Within WC, P substituting for Se in WMo3Se2Te6 (Imm2) (1 in 4) (remark: doubtful: it includes the strain energy of another functional's geometry) is found to have a substitutional energy of 1.02 eV.
S substituting for Te (next to 2 Bi and 1 Sb) in Sc2BiSbSe4Te2 (P1) (1 in 6) was studied in r²SCAN (remark: doubtful: it includes the strain energy of another functional's geometry), where its substitutional energy equals -0.34 eV.
An antimony-for-mercury substitution (Sb$_\text{Hg}$) (next to 1 S and 3 Se) in trigonal ordered HgS$_{0.5}$Se$_{0.5}$ (P3m1, No. 156) (1 in 16) was studied in SevenNet-l3i5 (machine-learned potential), where its substitutional energy equals 0.60 eV.
A germanium-for-thallium substitution (Ge$_\text{Tl}$) in cubic TlCa$_{2}$Li (Fm$\bar{3}$m, No. 225) (1 in 8) was studied in r²SCAN (remark: doubtful: it includes the strain energy of another functional's geometry), where its substitutional energy equals -0.41 eV.
Within PET-OMAD-S (machine-learned potential), an aluminum-for-magnesium substitution (Al$_\text{Mg}$) (site 1 of 3) in trigonal ordered Mg$_{0.375}$Zn$_{0.625}$O (P3m1, No. 156) (1 in 9) is found to have a substitutional energy of -0.30 eV.
Within rev-vdW-DF2, an antimony-for-tellurium substitution (Sb$_\text{Te}$) in hexagonal MoSeTe (P6$_{3}$mc, No. 186) (1 in 8) is found to have a substitutional energy of 1.07 eV.
Within GGA-PBE, an iodine-for-sulfur substitution (I$_\text{S}$) in cubic VTl$_{3}$S$_{4}$ (I$\bar{4}$3m, No. 217) (1 in 16) (remark: doubtful: it includes the strain energy of another functional's geometry) is found to have a substitutional energy of 0.59 eV.
Within PET-MAD-S 1.6 (machine-learned potential), an indium-for-silicon substitution (In$_\text{Si}$) (site 2 of 2) in orthorhombic ordered Ge$_{0.25}$Si$_{0.75}$O$_{2}$ (Cmmm, No. 65) (1 in 6) is found to have a substitutional energy of 6.75 eV.
An oxygen-for-nitrogen substitution (O$_\text{N}$) (site 3 of 3) in trigonal AlGa$_{3}$N$_{3}$As (P3m1, No. 156) (1 in 12) was studied in SCAN (remark: doubtful: it includes the strain energy of another functional's geometry), where its substitutional energy equals -0.98 eV.
Within RPBE, a chlorine-for-oxygen substitution (Cl$_\text{O}$) in rhombohedral ordered Mg$_{0.5}$Zn$_{0.5}$O (R$\bar{3}$m, No. 166) (under +2.4% of biaxial strain in the (0001) plane ({111} on the underlying cubic axes), 1 in 14) (remark: doubtful: it includes the strain energy of another functional's geometry) is found to have a substitutional energy of 4.72 eV.
B substituting for C in C (I41/amd) (under -1% of biaxial strain in the (001) plane, 1 in 32) was studied in GGA-PBEsol, where its substitutional energy equals 1.22 eV.
Within PET-OMat-S (machine-learned potential), an iron-for-molybdenum substitution (Fe$_\text{Mo}$) in hexagonal ordered W$_{0.5}$Mo$_{0.5}$Te$_{2}$ (P$\bar{6}$m2, No. 187) (1 in 4) (remark: doubtful: it includes the strain energy of another functional's geometry) is found to have a substitutional energy of 1.35 eV.